First-principles data

Compound; Symmetry; System; Theory; Remark; net spin magnetization integrated over the cell [μB]; Highest spin magnetic moment among all atomic sites [μB]
magnesium zinc oxide Mg2Zn3O5; R-3m, rhombohedral; Ag on the Zn site (Ag_Zn) (site 2 of 2), site fraction 1/12; r2SCAN; -; 1; 0.362
Zr2N2S; P63/mmc; Sb substituting for S, 1 in 8; PBE; doubtful; 0.215; 0.047
InGaO3; R3c; neutral Ga vacancy, 40-atom cell; LDA; -; 3; 0.415
InSc3N4; Pmm2; neutral N vacancy (site 3 of 4), 32-atom cell; r2SCAN; doubtful; 0.191; 0.010